Relaxed structures from a DFT study of As on Ga's site at the Ga core of the 30° Shockley partial in GaP (F-43m)

They can include metastable forms and reference structures, such as a clean host or a free molecule. Learned potentials proposed many of the starting structures, and made any amorphous part.

The defect in the dipole's cell (AsGa287P288, charge +1, net moment 1 μB), relaxed in r2SCAN:
576
Lattice="20.6184 -18.908 0.9328 19.5518 18.908 -0.8187 0 0 15.4207" pbc="T T T"
P 12.014 9.05 -0.339
Ga 27.62 9.822 -0.28
P 16.532 5.899 -0.171
Ga 25.433 6.673 -0.191
P 18.738 9.036 -0.155
P 25.409 9.028 -0.201
Ga 14.257 9.832 -0.225
P 14.281 12.203 -0.204
P 21.063 2.742 -0.057
Ga 16.596 3.542 -0.105
Ga 23.277 3.53 -0.078
P 23.218 5.887 -0.139
Ga 18.763 6.676 -0.139
Ga 20.966 9.816 -0.15
P 20.969 12.176 -0.119
Ga 16.527 12.974 -0.131
Ga 23.19 12.959 -0.147
P 16.59 15.337 -0.051
P 23.213 15.318 -0.076
Ga 18.835 16.136 -0.025
P 12.471 -0.442 0.142
P 18.957 -0.4 0.071
Ga 14.625 0.398 0.057
Ga 21.17 0.384 0.058
Ga 12.492 -2.809 0.277
Ga 25.807 -2.758 0.251
P 28.165 -6.672 0.399
Ga 10.315 -6.062 0.447
P 30.419 -3.449 0.411
Ga 30.402 -5.839 0.493
P 10.346 -3.747 0.454
P 8.07 -6.745 0.567
Ga 5.866 -2.792 0.685
Ga 32.689 -2.7 0.824
P 5.91 -0.414 0.821
Ga 3.764 0.425 0.924
P 39.637 -0.403 1.047
Ga 37.434 0.401 1.103
P 32.856 -0.352 1.217
P 4.064 2.773 1.152
Ga 6.333 3.543 1.219
P 6.387 5.906 1.32
Ga 33.163 3.616 1.44
P 33.201 5.958 1.472
Ga 8.641 6.663 1.503
P 9.216 -0.604 1.614
P 10.986 2.698 1.627
P 30.959 2.869 1.611
Ga 28.762 6.701 1.593
P 28.748 9.052 1.618
Ga 10.893 9.86 1.565
Ga 13.213 3.533 1.736
P 13.161 5.896 1.662
P 26.555 5.899 1.726
Ga 15.399 6.682 1.74
P 15.383 9.047 1.716
Ga 24.298 9.811 1.736
P 17.72 2.749 1.847
Ga 26.601 3.541 1.794
P 19.881 5.89 1.797
Ga 22.104 6.672 1.789
P 22.078 9.03 1.774
Ga 17.62 9.824 1.769
P 17.636 12.186 1.799
P 24.295 12.168 1.763
Ga 19.868 12.971 1.817
P 28.867 -0.394 1.925
P 24.394 2.745 1.855
Ga 19.943 3.531 1.859
P 19.919 15.333 1.895
Ga 22.147 16.131 1.878
P 15.647 -0.399 2.038
P 22.291 -0.407 1.999
Ga 11.305 0.374 1.995
Ga 17.857 0.393 2
Ga 24.49 0.387 1.982
P 18.017 -16.139 2.112
Ga 20.243 -15.34 2.082
P 20.224 -3.546 2.115
Ga 15.775 -2.758 2.136
Ga 22.446 -2.763 2.123
P 20.299 -12.981 2.16
Ga 15.867 -12.177 2.216
Ga 22.532 -12.196 2.173
P 15.867 -9.824 2.241
P 22.55 -9.834 2.203
Ga 24.785 -9.054 2.25
Ga 18.088 -9.042 2.201
P 18.063 -6.686 2.188
P 24.774 -6.691 2.227
Ga 20.286 -5.903 2.176
P 13.57 -3.563 2.222
P 26.964 -3.54 2.215
Ga 13.61 -5.923 2.261
Ga 27.009 -5.902 2.3
Ga 9.191 -2.893 2.306
Ga 29.192 -2.714 2.262
Ga 30.927 0.616 2.251
P 29.28 -9.864 2.398
Ga 11.418 -9.082 2.363
P 11.403 -6.732 2.394
P 31.531 -6.665 2.451
Ga 6.958 -5.965 2.507
P 6.976 -3.613 2.558
Ga 7.218 0.39 2.628
Ga 33.783 -5.909 2.65
P 33.838 -3.545 2.729
Ga 36.105 -2.775 2.819
P 2.734 -0.407 2.854
Ga 0.537 0.406 2.905
P 36.337 -0.414 3.014
Ga 34.147 0.37 3.112
P 7.503 2.71 3.133
P 34.254 2.758 3.314
Ga 32.096 6.727 3.419
Ga 9.781 3.446 3.48
Ga 29.878 3.694 3.544
P 9.775 5.837 3.462
P 29.86 6.014 3.531
P 12.015 9.046 3.518
Ga 12.013 6.666 3.565
Ga 14.257 9.829 3.633
Ga 27.635 9.822 3.566
P 14.348 2.744 3.707
P 27.723 2.756 3.709
P 16.525 5.894 3.685
P 23.227 5.892 3.715
Ga 18.758 6.675 3.717
Ga 25.443 6.683 3.66
P 18.739 9.036 3.699
P 25.416 9.038 3.652
Ga 20.968 9.82 3.705
P 14.278 12.198 3.657
P 20.98 12.182 3.733
Ga 16.522 12.972 3.73
Ga 23.205 12.969 3.707
P 21.069 2.746 3.798
Ga 16.585 3.533 3.754
Ga 23.282 3.534 3.775
P 16.579 15.334 3.813
P 23.258 15.334 3.775
Ga 18.819 16.132 3.835
P 18.992 -0.401 3.925
P 25.598 -0.405 3.93
Ga 14.471 0.393 3.936
Ga 21.195 0.389 3.917
Ga 27.792 0.375 3.866
P 21.339 -16.136 4.003
Ga 23.578 -15.338 4.018
Ga 19.109 -2.758 4.034
P 12.229 -0.418 4.04
Ga 16.911 -15.341 4.055
P 16.966 -12.979 4.126
P 23.644 -12.978 4.104
Ga 19.189 -12.191 4.095
P 19.2 -9.83 4.126
Ga 21.428 -9.047 4.127
P 21.409 -6.687 4.112
Ga 16.952 -5.904 4.118
Ga 23.64 -5.908 4.14
P 16.897 -3.547 4.06
P 23.582 -3.549 4.071
Ga 12.439 -2.772 4.137
Ga 25.809 -2.757 4.109
Ga 25.887 -12.199 4.17
P 25.917 -9.832 4.191
Ga 14.759 -9.048 4.18
P 14.737 -6.695 4.173
P 12.546 -9.842 4.262
Ga 28.16 -9.046 4.298
P 28.17 -6.667 4.251
Ga 10.26 -5.905 4.31
Ga 30.41 -5.834 4.342
P 10.221 -3.514 4.324
P 30.438 -3.444 4.253
P 8.064 -6.729 4.419
Ga 5.938 -2.792 4.533
P 6.191 -0.424 4.629
Ga 32.73 -2.735 4.663
Ga 3.947 0.397 4.743
Ga 31.008 0.618 4.733
P 39.588 -0.406 4.921
Ga 37.392 0.404 4.982
P 4.096 2.76 4.995
P 33.064 -0.41 5.06
Ga 6.352 3.533 5.058
P 6.397 5.9 5.164
Ga 33.19 3.619 5.261
P 33.212 5.962 5.323
P 30.996 2.869 5.416
Ga 8.646 6.664 5.351
Ga 10.894 9.863 5.419
P 10.943 2.674 5.507
P 13.149 5.879 5.522
Ga 28.75 6.739 5.481
P 28.743 9.079 5.489
Ga 13.192 3.51 5.602
Ga 26.6 3.547 5.621
P 26.554 5.907 5.582
Ga 15.391 6.672 5.597
Ga 22.106 6.673 5.64
P 15.381 9.038 5.572
P 22.077 9.03 5.628
Ga 17.619 9.817 5.623
Ga 24.298 9.808 5.591
P 24.289 12.163 5.623
P 24.397 2.748 5.709
P 17.725 2.751 5.699
Ga 19.946 3.534 5.712
P 19.883 5.892 5.651
P 17.639 12.18 5.651
Ga 19.871 12.969 5.668
P 19.928 15.331 5.739
Ga 22.156 16.135 5.718
P 15.665 -0.403 5.836
P 29.071 -0.338 5.763
Ga 17.867 0.395 5.823
Ga 24.508 0.39 5.845
Ga 20.234 -15.337 5.938
P 22.304 -0.403 5.864
P 18.006 -16.137 5.965
P 20.297 -12.977 6.015
Ga 22.529 -12.186 6.029
P 18.065 -6.682 6.049
Ga 20.289 -5.9 6.035
P 13.574 -3.566 6.044
P 20.228 -3.542 5.976
Ga 15.777 -2.76 5.976
Ga 22.45 -2.76 5.981
Ga 11.175 0.365 6.045
Ga 15.875 -12.172 6.068
P 15.871 -9.819 6.1
P 22.552 -9.826 6.058
Ga 18.092 -9.038 6.059
Ga 24.79 -9.044 6.106
P 24.785 -6.679 6.081
Ga 13.616 -5.923 6.101
P 26.994 -3.518 6.064
Ga 29.229 -2.678 6.1
P 29.282 -9.862 6.25
Ga 11.418 -9.075 6.188
P 11.407 -6.729 6.187
Ga 27.023 -5.886 6.151
P 31.531 -6.662 6.307
Ga 6.953 -5.978 6.373
Ga 9.158 -2.89 6.374
Ga 33.783 -5.912 6.514
P 6.951 -3.63 6.452
P 33.834 -3.546 6.602
P 2.775 -0.401 6.643
Ga 36.097 -2.766 6.684
Ga 0.576 0.407 6.71
Ga 7.085 0.409 6.682
P 36.291 -0.401 6.909
Ga 34.095 0.434 7.006
P 7.464 2.738 7.011
P 9.156 -0.598 7.061
P 34.252 2.794 7.171
Ga 9.757 3.466 7.349
P 9.767 5.85 7.32
Ga 32.093 6.737 7.264
Ga 29.885 3.607 7.354
P 29.877 5.958 7.378
Ga 12.009 6.67 7.421
P 12.014 9.051 7.373
Ga 27.62 9.826 7.431
P 16.531 5.901 7.54
Ga 25.435 6.675 7.516
P 25.41 9.03 7.51
Ga 14.259 9.827 7.49
P 14.286 12.196 7.513
P 14.371 2.745 7.56
P 27.711 2.779 7.555
Ga 16.594 3.544 7.606
Ga 23.281 3.534 7.628
P 23.22 5.89 7.571
Ga 18.762 6.678 7.571
P 18.738 9.037 7.555
Ga 20.966 9.817 7.56
P 20.969 12.177 7.591
Ga 16.531 12.969 7.581
Ga 23.19 12.959 7.563
P 23.213 15.319 7.634
Ga 27.892 0.43 7.657
P 21.066 2.745 7.653
P 16.598 15.332 7.659
Ga 18.842 16.133 7.686
P 21.352 -16.136 7.845
P 18.961 -0.397 7.782
P 25.681 -0.39 7.762
Ga 14.623 0.4 7.768
Ga 21.175 0.387 7.769
Ga 16.921 -15.334 7.912
Ga 23.59 -15.34 7.86
P 23.65 -12.979 7.95
P 16.882 -3.54 7.917
P 23.599 -3.539 7.924
Ga 19.099 -2.754 7.889
P 12.469 -0.441 7.853
P 16.97 -12.974 7.981
Ga 19.194 -12.187 7.952
Ga 25.894 -12.206 8.018
P 19.206 -9.827 7.981
P 25.919 -9.836 8.044
Ga 14.751 -9.042 8.035
Ga 21.434 -9.042 7.984
P 14.723 -6.686 8.031
P 21.418 -6.682 7.967
Ga 16.942 -5.899 7.974
Ga 23.649 -5.9 7.993
Ga 12.492 -2.808 7.988
Ga 25.829 -2.746 7.955
P 12.528 -9.819 8.116
P 28.169 -6.667 8.107
P 30.425 -3.445 8.112
Ga 28.161 -9.048 8.152
Ga 10.315 -6.06 8.158
Ga 30.408 -5.837 8.199
P 10.346 -3.746 8.165
P 8.07 -6.742 8.278
Ga 5.866 -2.793 8.395
Ga 32.698 -2.728 8.521
P 5.91 -0.414 8.531
Ga 3.764 0.425 8.634
P 39.667 -0.407 8.757
Ga 37.475 0.403 8.802
P 32.924 -0.369 8.912
P 4.064 2.774 8.862
Ga 6.333 3.544 8.929
P 6.388 5.907 9.03
Ga 33.199 3.631 9.124
P 33.211 5.97 9.173
Ga 8.641 6.665 9.214
P 9.215 -0.604 9.325
P 10.986 2.698 9.338
P 30.975 2.927 9.3
Ga 28.756 6.727 9.315
P 28.745 9.071 9.339
Ga 10.894 9.864 9.276
Ga 13.212 3.533 9.447
P 13.161 5.896 9.373
P 26.557 5.905 9.437
P 15.385 9.045 9.43
Ga 24.298 9.812 9.446
Ga 26.605 3.548 9.492
P 19.881 5.891 9.507
Ga 15.399 6.681 9.453
Ga 22.104 6.673 9.498
P 22.078 9.031 9.484
Ga 17.621 9.822 9.481
P 17.638 12.185 9.512
P 24.295 12.168 9.474
Ga 19.869 12.97 9.529
P 17.72 2.75 9.557
P 24.402 2.749 9.56
Ga 19.943 3.533 9.567
P 19.921 15.332 9.608
Ga 22.149 16.131 9.59
P 15.646 -0.398 9.748
P 22.321 -0.401 9.697
P 28.925 -0.374 9.658
Ga 11.304 0.375 9.706
Ga 17.856 0.395 9.709
Ga 24.53 0.392 9.667
P 18.033 -16.138 9.81
Ga 20.254 -15.337 9.787
P 20.232 -3.54 9.824
Ga 15.775 -2.756 9.846
Ga 22.456 -2.758 9.83
Ga 30.995 0.662 9.754
P 20.305 -12.977 9.868
Ga 15.878 -12.17 9.92
Ga 22.537 -12.191 9.883
P 15.872 -9.818 9.95
P 22.555 -9.829 9.913
Ga 18.094 -9.037 9.91
P 18.068 -6.681 9.898
P 24.782 -6.683 9.937
Ga 20.291 -5.898 9.885
P 13.571 -3.561 9.933
P 26.98 -3.526 9.925
Ga 24.79 -9.047 9.96
Ga 13.612 -5.92 9.972
Ga 27.019 -5.892 10.009
Ga 9.19 -2.892 10.017
Ga 29.215 -2.712 9.972
P 29.28 -9.86 10.108
Ga 11.419 -9.074 10.076
P 11.404 -6.726 10.106
P 31.532 -6.658 10.164
Ga 6.958 -5.964 10.22
P 6.975 -3.612 10.27
Ga 7.217 0.391 10.339
Ga 33.786 -5.91 10.364
P 33.842 -3.538 10.441
Ga 36.117 -2.78 10.526
P 2.739 -0.408 10.568
Ga 0.545 0.407 10.621
P 36.383 -0.421 10.713
Ga 34.221 0.401 10.77
P 7.502 2.71 10.844
P 34.289 2.772 10.999
Ga 32.104 6.724 11.123
Ga 9.78 3.447 11.191
Ga 29.863 3.696 11.226
P 9.775 5.838 11.173
P 29.865 6.012 11.246
P 12.014 9.048 11.228
Ga 12.013 6.666 11.276
Ga 14.257 9.831 11.346
Ga 27.631 9.828 11.285
P 14.348 2.744 11.417
P 27.717 2.765 11.422
P 16.526 5.893 11.396
P 23.225 5.892 11.424
Ga 18.758 6.674 11.427
Ga 25.44 6.683 11.37
P 18.739 9.035 11.41
P 25.415 9.039 11.364
Ga 20.968 9.819 11.416
P 14.278 12.202 11.37
P 20.98 12.182 11.445
Ga 16.523 12.972 11.442
Ga 23.205 12.969 11.418
P 21.069 2.745 11.504
Ga 16.585 3.532 11.465
Ga 23.281 3.534 11.481
P 16.578 15.335 11.527
P 23.259 15.334 11.487
Ga 18.82 16.132 11.547
P 18.997 -0.401 11.627
P 25.604 -0.402 11.634
Ga 14.471 0.393 11.646
Ga 21.201 0.389 11.612
Ga 27.791 0.392 11.588
P 21.341 -16.134 11.714
Ga 23.58 -15.337 11.729
Ga 19.111 -2.758 11.742
Ga 16.946 -15.331 11.754
P 16.974 -12.973 11.832
P 23.646 -12.977 11.814
Ga 19.198 -12.186 11.804
P 19.203 -9.826 11.835
Ga 21.432 -9.044 11.837
P 21.411 -6.684 11.822
Ga 16.952 -5.905 11.827
Ga 23.643 -5.906 11.85
P 16.898 -3.547 11.769
P 23.587 -3.546 11.781
Ga 12.439 -2.772 11.848
Ga 25.816 -2.755 11.821
P 12.229 -0.418 11.751
Ga 25.888 -12.197 11.881
P 25.918 -9.829 11.901
Ga 14.761 -9.049 11.889
P 14.737 -6.696 11.883
P 12.547 -9.845 11.972
Ga 28.162 -9.043 12.009
P 28.171 -6.66 11.964
Ga 10.26 -5.904 12.023
P 10.221 -3.513 12.035
P 30.426 -3.428 11.979
P 8.062 -6.725 12.134
Ga 30.411 -5.832 12.058
Ga 5.938 -2.791 12.245
P 6.191 -0.424 12.341
Ga 32.712 -2.733 12.361
As 31.064 0.612 12.362
Ga 3.946 0.398 12.457
P 39.586 -0.406 12.636
P 33.124 -0.359 12.718
Ga 37.393 0.409 12.7
P 4.095 2.761 12.708
Ga 6.352 3.533 12.769
P 6.397 5.9 12.874
Ga 33.249 3.608 12.955
P 33.211 5.949 13.03
P 31.037 2.843 13.074
Ga 8.646 6.664 13.062
Ga 10.894 9.864 13.129
P 10.944 2.674 13.217
P 13.149 5.879 13.232
Ga 28.75 6.725 13.198
P 28.744 9.068 13.201
Ga 13.193 3.509 13.312
Ga 26.589 3.548 13.342
P 26.549 5.905 13.293
Ga 15.391 6.672 13.308
P 15.381 9.038 13.282
P 22.076 9.028 13.339
Ga 17.62 9.818 13.334
Ga 24.296 9.807 13.302
P 24.289 12.162 13.334
P 17.725 2.749 13.408
P 24.388 2.746 13.416
Ga 19.947 3.532 13.421
P 19.883 5.89 13.361
Ga 22.105 6.671 13.351
P 17.639 12.181 13.363
Ga 19.871 12.969 13.38
Ga 22.155 16.136 13.43
P 15.667 -0.405 13.544
P 28.925 -0.354 13.549
Ga 17.87 0.393 13.529
Ga 24.487 0.388 13.546
P 19.927 15.332 13.452
P 22.289 -0.407 13.564
P 18.008 -16.133 13.679
Ga 20.238 -15.336 13.651
P 20.297 -12.977 13.726
Ga 22.529 -12.188 13.74
Ga 20.286 -5.904 13.744
P 20.224 -3.546 13.684
Ga 15.777 -2.762 13.685
Ga 22.446 -2.764 13.689
Ga 15.878 -12.179 13.777
P 15.868 -9.826 13.81
P 22.551 -9.827 13.769
Ga 18.09 -9.042 13.769
Ga 24.788 -9.047 13.817
P 18.062 -6.685 13.758
P 24.78 -6.684 13.793
Ga 13.615 -5.926 13.811
P 13.573 -3.568 13.754
P 26.982 -3.523 13.782
Ga 29.214 -2.682 13.842
Ga 11.175 0.365 13.755
Ga 11.418 -9.082 13.9
P 11.406 -6.735 13.897
Ga 27.016 -5.89 13.867
P 29.282 -9.861 13.96
P 31.528 -6.659 14.02
Ga 6.951 -5.975 14.086
Ga 9.158 -2.889 14.085
Ga 33.776 -5.896 14.22
P 6.951 -3.628 14.164
P 33.819 -3.519 14.311
Ga 36.089 -2.762 14.394
P 2.769 -0.401 14.357
Ga 0.567 0.407 14.428
Ga 7.086 0.409 14.393
P 36.253 -0.394 14.611
P 7.464 2.738 14.721
P 9.158 -0.598 14.771
Ga 34.057 0.458 14.777
P 34.247 2.808 14.9
P 9.767 5.85 15.03
Ga 32.087 6.713 14.981
Ga 9.758 3.467 15.059
Ga 29.875 3.517 15.098
P 29.883 5.892 15.068
Ga 12.009 6.67 15.131
P 14.372 2.744 15.27
P 27.681 2.752 15.27
Ga 27.77 0.398 15.423
P 25.585 -0.409 15.488
P 21.347 -16.136 15.561
Ga 16.924 -15.332 15.63
Ga 23.587 -15.341 15.573
P 23.581 -3.551 15.636
P 16.879 -3.545 15.627
Ga 19.096 -2.757 15.599
P 16.966 -12.974 15.695
P 23.648 -12.981 15.661
Ga 19.191 -12.189 15.663
Ga 25.892 -12.208 15.73
P 19.202 -9.83 15.692
Ga 14.746 -9.053 15.746
Ga 21.43 -9.048 15.694
P 14.72 -6.695 15.741
P 21.41 -6.689 15.678
Ga 16.939 -5.904 15.684
Ga 23.64 -5.909 15.705
P 12.524 -9.838 15.825
P 25.917 -9.839 15.754
Ga 28.159 -9.051 15.864
